DFT results

When willemite-II silicon nitride is calculated with r2SCAN+D4 (remark: doubtful), the hole effective mass (harmonic mean over directions) is 1.321 m_e. When Pb3CdS4 (R-3m) ((0001) biaxial strain, ε_∥ = +3%, ε_⊥ = 0) is calculated with DFT-PBE, the hole effective mass (harmonic mean over directions) is 0.356 m_e, the ΔE vs. the undeformed cell is 16.52 meV per atom and the mean in-plane normal stress in the tension-positive convention is 3.381 GPa. We ran DFT-PBEsol on Ga2AlN3 (Cm) (biaxially strained by +0.75% in the (001) plane) and found that its hole effective mass (harmonic mean over directions) is 0.511 m_e, its ΔE vs. the undeformed cell is 1.322 meV per atom and its mean in-plane normal stress in the tension-positive convention is 2.649 GPa. We ran DFT (LDA) on ordered Ba0.5Sr0.5ZrO3 (Fm-3m) (biaxially strained by -2.4% in the (001) plane) (remark: doubtful) and found that its hole effective mass (harmonic mean over directions) is 1.191 m_e. When arsenic triiodide (R-3) (+2% strain applied along the [1-100] axis) is calculated with DFT (LDA) (remark: doubtful), the hole effective mass (harmonic mean over directions) is 1.883 m_e. When alpha-Ga2O3 (R-3c) is calculated with DFT-PBEsol, the hole effective mass (harmonic mean over directions) is 1.378 m_e. We ran DFT-PBEsol on 4H-SiC (P63mc) (-1% biaxial strain in the (11-20) plane) and found that its hole effective mass (harmonic mean over directions) is 0.639 m_e, its ΔE vs. the undeformed cell is 3.632 meV per atom and its mean in-plane normal stress in the tension-positive convention is -5.614 GPa. Experiment gives unstrained SiC (4H, P63mc) a hole mass of 1 m_e (density-of-states). When Li3TaSe2Te2 (Cc) is calculated with DFT-PBEsol (remark: doubtful), the hole effective mass (harmonic mean over directions) is 1.196 m_e. We ran DFT-r2SCAN on ordered LuGa0.5Al0.5O3 (R3) and found that its hole effective mass (harmonic mean over directions) is 1.813 m_e. We ran DFT-PBE on baddeleyite-type hafnium oxide (biaxially strained by +0.75% in the (001) plane) (remark: doubtful) and found that its hole effective mass (harmonic mean over directions) is 2.342 m_e. We ran DFT-r2SCAN on ordered In0.75Al0.25N (Cm) (biaxially strained by +1.5% in the (001) plane) and found that its hole effective mass (harmonic mean over directions) is 0.318 m_e, its ΔE vs. the undeformed cell is 4.621 meV per atom and its mean in-plane normal stress in the tension-positive convention is 3.586 GPa. We ran GLLB-SC on ordered Hf0.5Ti0.5SiO4 (Pmmm) (biaxially strained by -3% in the (010) plane) and found that its hole effective mass (harmonic mean over directions) is 2.154 m_e. We ran DFT (LDA) on alpha-boron ((10-10) biaxial strain, ε_∥ = -2.4%, ε_⊥ = 0) and found that its hole effective mass (harmonic mean over directions) is 0.273 m_e. Experiment gives unstrained B (β-rhombohedral, R-3m) a hole mass of 1.8 m_e. When Hf2ZrO6 (I4/mmm) (at 8 GPa) is calculated with DFT-PBEsol (remark: doubtful), the hole effective mass (harmonic mean over directions) is 0.702 m_e. When Li2HfTeO6 (R3) is calculated with DFT (LDA) (remark: doubtful), the hole effective mass (harmonic mean over directions) is 2.334 m_e. We ran AM05 on trigonal lithium niobate (-1% strain applied along the [1-100] axis) and found that its hole effective mass (harmonic mean over directions) is 1.777 m_e. When SnPtS2Se2 (P2/m) is calculated with DFT-r2SCAN, the hole effective mass (harmonic mean over directions) is 0.335 m_e. When GaAlP2 (Cm) is calculated with DFT-PBE, the hole effective mass (harmonic mean over directions) is 0.334 m_e. When B1 magnesium selenide is calculated with DFT-r2SCAN, the hole effective mass (harmonic mean over directions) is 0.405 m_e. When a nanosheet of Hf2TiSnS8 (uniaxially strained in-plane by +1.5%, normal to a shortest lattice vector, remaining dimensions unchanged) is calculated with DFT-PBE, the hole effective mass (harmonic mean over directions) is 0.331 m_e. We ran DFT-PBE on InGaO3 (P63/mmc) (biaxially strained by +1.6% in the (0001) plane) and found that its hole effective mass (harmonic mean over directions) is 1.557 m_e, its ΔE vs. the undeformed cell is 4.778 meV per atom and its mean in-plane normal stress in the tension-positive convention is 4.053 GPa. When CuPt-ordered GaP0.5As0.5 is calculated with DFT-PBE, the hole effective mass (harmonic mean over directions) is 0.117 m_e. We ran DFT-PBE on LaScO3 (P21/m) (remark: doubtful) and found that its hole effective mass (harmonic mean over directions) is 2.346 m_e. When Cd2Zn3S3Se2 (R3m) is calculated with DFT (LDA), the hole effective mass (harmonic mean over directions) is 0.300 m_e. We ran DFT-PBEsol on rock-salt NaBr (Fm-3m) (-3.6% biaxial strain in the (001) plane) and found that its hole effective mass (harmonic mean over directions) is 0.902 m_e, its ΔE vs. the undeformed cell is 12.75 meV per atom and its mean in-plane normal stress in the tension-positive convention is -2.383 GPa. When LuYSi2O7 (C2/c) is calculated with DFT-r2SCAN, the hole effective mass (harmonic mean over directions) is 2.561 m_e. We ran DFT-PBE on Cd2PbSSe2 (I-4m2) (lattice fixed to that of Cd2HgSSe2) (remark: doubtful) and found that its hole effective mass (harmonic mean over directions) is 0.898 m_e. When Al4N3F3 (C2) (biaxially strained by +2% in the (001) plane) is calculated with DFT-PBE, the hole effective mass (harmonic mean over directions) is 2.196 m_e and the mean in-plane normal stress in the tension-positive convention is 5.516 GPa. When Na4SrSe2F2 (P4/mmm) is calculated with r2SCAN+D3(BJ) (remark: doubtful), the hole effective mass (harmonic mean over directions) is 1.415 m_e. We ran revPBE on AgAuY2O4 (P-6m2) (remark: doubtful) and found that its hole effective mass (harmonic mean over directions) is 0.789 m_e. When ScBiO4 (I-4) is calculated with DFT-PBE (remark: doubtful), the hole effective mass (harmonic mean over directions) is 7.534 m_e. When hafnium germanate (P-421m) is calculated with DFT-PBE, the hole effective mass (harmonic mean over directions) is 1.886 m_e.